DFT results

Calculations on a two-dimensional (2D) nanosheet of Ge4NH4Br with r2SCAN meta-GGA yield a calculated direct band gap of 1.531 eV.
Calculations on V2HfCN2 in I4/mmm with SCAN (remark: doubtful: it includes the strain energy of another functional's geometry) yield a formation enthalpy of -1.05 eV/atom.
With GGA-PBEsol, we obtain for TiTaW6 in Pmmm (+0.8% biaxial strain in the (001) plane) an average volume per atom of 16.0 Å^3/atom.
Calculations on GaAlSb2 in R3m with vdW-DF yield an average volume per atom of 31.9 Å^3/atom.
Calculations on NiRuAl2 in P4/mmm with GGA-PBEsol yield a bulk resistivity × MFP, directional mean of 11.99 10⁻¹⁶ Ω m², a basal-plane resistivity scaling figure of merit (ρ0λ) of 10.39 10⁻¹⁶ Ω m², a c-axis resistivity scaling figure of merit (ρ0λ) of 17.34 10⁻¹⁶ Ω m², a Poisson's ratio (Voigt–Reuss–Hill average) of 0.262, a polycrystalline longitudinal elastic wave velocity vl of 6.895 km/s and an aggregate shear-wave velocity VS of 3.918 km/s.
With GLLB-SC, we obtain for GeSi5N8 in I-4 (remark: doubtful) a harmonic average of the effective mass of holes over crystal directions of 1.429 m0.
Calculations on LiNbS3 in R3c with PET-MAD-S 1.6 (machine-learned potential) yield a formation enthalpy of -1.13 eV/atom.
With r2SCAN meta-GGA, we obtain for BaSrHfSnO6 in Pmmm (+0.8% uniaxial strain along [010]) a longest O–neighbour distance in the first coordination sphere of 2.071 Å and an average strain perpendicular to the loading direction of -0.197 %.
With DFT-LDA, we obtain for TaSi in Cmmm an average volume per atom of 15.1 Å^3/atom.
With GGA-PBEsol, we obtain for Sc5InN6 in C2/m an average volume per atom of 11.4 Å^3/atom.
With r2SCAN meta-GGA, we obtain for ScRuGe in P-62m (-1.2% biaxial strain in the (0001) plane) (remark: doubtful) a total energy per atom referenced to zero strain of 3.917 meV/atom.
Calculations on ScInN2 in R-3m with r2SCAN meta-GGA yield a conduction-band effective mass of 0.47 m0.
With GGA-PBE, we obtain for Ba2GaPO6 in Pmm2 a conduction-band effective mass of 0.31 m0.
With PET-OMat-S (machine-learned potential), we obtain for W5Mo in Cmmm (-3% uniaxial strain along [100], other dimensions held) a total energy per atom referenced to zero strain of 23.27 meV/atom and a uniaxial stress (tension positive) of -15.88 GPa.
With GGA-PBEsol, we obtain for Cd3SeTe2 in P3m1 a stiffness matrix element C33 of 71.43 GPa, a stiffness matrix element C44 of 12.42 GPa, a Poisson's ratio (Voigt–Reuss–Hill average) of 0.353, a polycrystalline longitudinal elastic wave velocity vl of 3.303 km/s, an aggregate shear-wave velocity VS of 1.575 km/s and a Debye temperature from elastic constants of 166.0 K.
Calculations on GeTe in P63/mmc with r2SCAN meta-GGA (remark: doubtful: it includes the strain energy of another functional's geometry) yield an energy difference ΔE vs. the rock salt (B1) structure of 63.57 meV/atom.
Calculations on Au3InGa2C3 in P-62m with PET-MAD-S 1.6 (machine-learned potential) yield a formation enthalpy of 0.50 eV/atom.
Calculations on InAl3N4 in Cm with r2SCAN meta-GGA yield a harmonic average of the effective mass of holes over crystal directions of 0.694 m0.
With r²SCAN+D4, we obtain for Cu2AlGaS4 in I-4 (-3% biaxial strain in the (001) plane) a total (electronic + ionic) dielectric constant of 8.7.
With GGA-PBEsol, we obtain for a two-dimensional (2D) nanosheet of BN (+1.5% biaxial strain in its plane) a lowest q = 0 optical phonon frequency ν_opt (minus sign if imaginary) of 806.4 cm⁻¹.
Calculations on Ga4As3Sb in Cm with GGA-PBEsol yield a formation enthalpy of -0.23 eV/atom.
With rSCAN, we obtain for B2NP in Cmm2 a harmonic average of the effective mass of holes over crystal directions of 0.479 m0.
Calculations on Cs2HBr in P4/mmm with PET-MAD-S 1.6 (machine-learned potential) (remark: without LO-TO splitting) yield a maximum zone-center phonon frequency (no LO-TO splitting) of 469 cm⁻¹.
With GGA-PBEsol, we obtain for AgCu2Al3 in P4/mmm a density of states N(E) averaged over approximately EF ± 0.2 eV of 0.342 states/eV per atom.